Computed values

compound  symmetry  system  functional  result  lab value
VPt5  P4/mmm, No. 123  -  PET-OMat-S (machine-learned potential)  min. optical phonon freq. at Γ (imag. as negative) 46.87 cm^-1  -
CV2  P-3m1, No. 164  -2% biaxial strain in the (11-20) plane  SCAN  theoretical bandgap 0.00 eV  unstrained VC0.5 (alloy, orthorhombic, Pbcn): band gap = 0 eV (a metal, no gap)
BiSeI  P21/m, No. 11  -  rev-vdW-DF2  strong-absorption edge at α = 10 × 10⁴ cm⁻¹ 2.001 eV; reflectance R at λ = 589 nm 42.29 %; optical constant n at 589 nm 4.632; extinction coefficient k at 589 nm 0.621; optical constant n at 193 nm 0.898; extinction coefficient k at 193 nm 0.912  -
Cu2Al3  I4/mmm, No. 139  -  PET-OMat-S (machine-learned potential)  volume 14.1 Å³/atom  -